Simulation summary

Task: estimate the r²SCAN + spin-orbit coupling result for SrFeF₅ (Immm, #71).
Answer: orbital moment per Fe atom for M ∥ [−0.14 1 0] 0.012 μ_B and orbital moment μL of Fe for spins parallel to the c axis 0.010 μ_B

Task: estimate the r²SCAN result for YIrPtSi₂ (P4/nmm, #129).
Answer: EFG tensor eigenvalue Vzz for Pt 0.35 ×10²¹ V/m² and quadrupole asymmetry parameter for platinum 0.00

Task: estimate the r²SCAN + spin-orbit coupling result for VMo2NiP4 (P-3m1).
Answer: orbital moment per V atom for M ∥ [0.50 1 0.29] 0.000 μ_B

Task: estimate the r²SCAN result for RbLiMoO₄ (Cc, #9).
Answer: root-mean-square displacement of Rb along one axis at 0 K 0.056 Å, root-mean-square displacement of Li along one axis at 0 K 0.082 Å, root-mean-square displacement of Mo along one axis at 0 K 0.041 Å and root-mean-square displacement of O along one axis at 0 K 0.073 Å